DFT results

Task: estimate the MACE-MPA-0 (machine-learned potential) result for WTa5Al2 [#115].
Answer: elastic constant C44 84.30 GPa, Poisson's ratio (Hill average) 0.287, longitudinal speed of sound in a polycrystal 4.837 km/s, transverse speed of sound in a polycrystal 2.643 km/s and elastic Debye temperature 341.4 K

Q: What does PET-OMat-S (machine-learned potential) give for WPt2Cd [#123]?
A: The elastic constant C44 is 54.79 GPa, the highest zone-centre vibration of the computed cell is 184.3 cm⁻¹, the Poisson's ratio (Hill average) is 0.341, the longitudinal speed of sound in a polycrystal is 3.890 km/s, the transverse speed of sound in a polycrystal is 1.912 km/s and the elastic Debye temperature is 250.5 K.

Task: estimate the MACE-MPA-0 (machine-learned potential) result for Ti2CoNi2Si4 [#164].
Answer: elastic constant C44 25.20 GPa, Poisson's ratio (Hill average) 0.378, longitudinal speed of sound in a polycrystal 6.404 km/s, transverse speed of sound in a polycrystal 2.836 km/s and elastic Debye temperature 393.8 K

Q: What does PET-MAD-S 1.6 (machine-learned potential) give for CdMg5SSe5 [#156]?
A: The elastic constant C44 is 15.80 GPa, the Poisson's ratio (Hill average) is 0.340, the longitudinal speed of sound in a polycrystal is 4.566 km/s, the transverse speed of sound in a polycrystal is 2.246 km/s and the elastic Debye temperature is 252.9 K.

Task: estimate the PET-OMat-S (machine-learned potential) result for Hg6S5Te [#146].
Answer: elastic constant C44 12.08 GPa, Poisson's ratio (Hill average) 0.361, longitudinal speed of sound in a polycrystal 2.940 km/s, transverse speed of sound in a polycrystal 1.371 km/s and elastic Debye temperature 150.4 K

Q: What does PET-OMat-S (machine-learned potential) give for V5Ru4Ni [#123]?
A: The elastic constant C44 is 82.40 GPa, the Poisson's ratio (Hill average) is 0.368, the longitudinal speed of sound in a polycrystal is 5.870 km/s, the transverse speed of sound in a polycrystal is 2.683 km/s and the elastic Debye temperature is 380.1 K.

Q: What does rev-vdW-DF2 give for ZrSn2Te6 [P-3m1]?
A: The elastic constant C44 is 8.27 GPa and the Poisson's ratio (Hill average) is 0.302.

Task: estimate the PET-OMat-S (machine-learned potential) result for Ca2FeNi3P4 [#115] (remark: not the ground state).
Answer: elastic constant C44 69.76 GPa, Poisson's ratio (Hill average) 0.281, longitudinal speed of sound in a polycrystal 6.153 km/s, transverse speed of sound in a polycrystal 3.398 km/s and elastic Debye temperature 461.9 K

Q: What does MACE-MPA-0 (machine-learned potential) give for Co7AgNi2 [#156]?
A: The elastic constant C44 is 55.77 GPa, the Poisson's ratio (Hill average) is 0.309, the longitudinal speed of sound in a polycrystal is 5.500 km/s, the transverse speed of sound in a polycrystal is 2.890 km/s and the elastic Debye temperature is 424.1 K.

Q: What does SevenNet-l3i5+D3(BJ) (machine-learned potential) give for Bi2SSe2 [#160]?
A: The elastic constant C44 is 18.24 GPa and the Poisson's ratio (Hill average) is 0.297.

Q: What does BEEF-vdW give for CrCo3 [#221]?
A: The elastic constant C44 is 187.9 GPa, the Poisson's ratio (Hill average) is 0.253, the longitudinal speed of sound in a polycrystal is 7.082 km/s, the transverse speed of sound in a polycrystal is 4.073 km/s and the elastic Debye temperature is 613.1 K.

Q: What does DFT-r2SCAN give for Rb5RhTeO2 [P4/mmm] (on the lattice of Rb5RhSeO2)?
A: The elastic constant C44 is 8.43 GPa, the largest spin moment on one atom is 1.379 μB, the Poisson's ratio (Hill average) is 0.316, the longitudinal speed of sound in a polycrystal is 3.277 km/s, the transverse speed of sound in a polycrystal is 1.701 km/s and the elastic Debye temperature is 177.8 K.

Task: estimate the PET-OMat-S (machine-learned potential) result for Ti4TaCu5 [#123].
Answer: elastic constant C44 73.40 GPa and Poisson's ratio (Hill average) 0.407

Task: estimate the MACE-MPA-0 (machine-learned potential) result for KNa2PO4 [#121].
Answer: elastic constant C44 30.57 GPa, Poisson's ratio (Hill average) 0.282, longitudinal speed of sound in a polycrystal 5.407 km/s, transverse speed of sound in a polycrystal 2.980 km/s and elastic Debye temperature 404.2 K

Task: estimate the PET-OMat-S (machine-learned potential) result for Ta4CoW5 [#123].
Answer: elastic constant C44 66.42 GPa, Poisson's ratio (Hill average) 0.367, longitudinal speed of sound in a polycrystal 4.404 km/s, transverse speed of sound in a polycrystal 2.016 km/s and elastic Debye temperature 266.2 K

Task: estimate the PET-OMat-S (machine-learned potential) result for BaAgSi6 [P4/mmm] (on the lattice of BaAgGa6).
Answer: elastic constant C44 9.42 GPa, Poisson's ratio (Hill average) 0.369, longitudinal speed of sound in a polycrystal 3.196 km/s, transverse speed of sound in a polycrystal 1.455 km/s and elastic Debye temperature 174.3 K

Task: estimate the PET-MAD-S 1.6 (machine-learned potential) result for Ba3LiMg4 [#123].
Answer: elastic constant C44 13.21 GPa, Poisson's ratio (Hill average) 0.259, longitudinal speed of sound in a polycrystal 3.032 km/s, transverse speed of sound in a polycrystal 1.730 km/s and elastic Debye temperature 172.8 K

Q: What does PET-OMat-S (machine-learned potential) give for AgScS2 [#156]?
A: The elastic constant C44 is 14.65 GPa, the Poisson's ratio (Hill average) is 0.359, the longitudinal speed of sound in a polycrystal is 4.763 km/s, the transverse speed of sound in a polycrystal is 2.235 km/s and the elastic Debye temperature is 270.8 K.

Task: estimate the SevenNet-0 (machine-learned potential) result for CsHF2 (cesium bifluoride) [#194].
Answer: elastic constant C44 0.32 GPa and Poisson's ratio (Hill average) 0.438

Q: What does SevenNet-l3i5 (machine-learned potential) give for Sc5RhNi4 [#123]?
A: The elastic constant C44 is 30.35 GPa, the Poisson's ratio (Hill average) is 0.368, the longitudinal speed of sound in a polycrystal is 5.206 km/s, the transverse speed of sound in a polycrystal is 2.379 km/s and the elastic Debye temperature is 316.3 K.

Task: estimate the MACE-MPA-0 (machine-learned potential) result for Ga5Al2P5Sb2 [#160].
Answer: elastic constant C44 31.41 GPa, Poisson's ratio (Hill average) 0.292, Vickers hardness (empirical estimate) 5.043 GPa, longitudinal speed of sound in a polycrystal 5.260 km/s, transverse speed of sound in a polycrystal 2.853 km/s and elastic Debye temperature 332.5 K

Task: estimate the PET-OMat-S (machine-learned potential) result for IrCu5 [R32].
Answer: elastic constant C44 42.06 GPa, Poisson's ratio (Hill average) 0.356, longitudinal speed of sound in a polycrystal 4.612 km/s, transverse speed of sound in a polycrystal 2.182 km/s and elastic Debye temperature 315.5 K

Task: estimate the CHGNet 0.3.0 (machine-learned potential) result for TlNiInF6 [#149] (at the lattice parameters of TlNiGaF6).
Answer: elastic constant C44 6.04 GPa, Poisson's ratio (Hill average) 0.407, longitudinal speed of sound in a polycrystal 2.812 km/s, transverse speed of sound in a polycrystal 1.115 km/s and elastic Debye temperature 147.3 K

Task: estimate the DFT (LDA) result for HfFe5 [#216].
Answer: elastic constant C44 106.5 GPa, largest spin moment on one atom 2.686 μB, magnetocrystalline anisotropy (positive for an easy axis) 0.000 meV/atom, magnetocrystalline anisotropy per volume (positive for an easy axis) 0.000 MJ/m³, orbital moment of the most magnetic element 0.068 μB and Poisson's ratio (Hill average) 0.304